We ran r2SCAN on TaW₅Li₄ (space group Cmmm) (remark: doubtful: the cell and its end members may not have kept one structure) and found that its mixing energy relative to Ta₃Li₂ and W₃Li₂ in the I4/mmm structure is 42.87 meV per atom.